formula & symmetry & theory & calculated band gap in the presence of spin-orbit coupling [eV] \\
\hline
monoclinic Co$_{2}$Se$_{12}$SnTa$_{4}$ & #12 & r²SCAN+rVV10 & 0.00 \\
Ta6MoPt & I4/mmm & r2SCAN & 0.00 \\
K4CaPu3O8 & R-3m & r2SCAN & 0.00 \\
orthorhombic Ba$_{3}$OSb & #63 & HSE06 & 0.00 \\
monoclinic NiSrTe$_{3}$Y & #12 & r²SCAN+rVV10 & 0.00 \\
Sr2AgSb & Amm2 & r²SCAN+rVV10 & 0.00 \\
NiPd4Au & Pmmm & r2SCAN & 0.00 \\
Au5Zn & P4/mmm & r2SCAN & 0.00 \\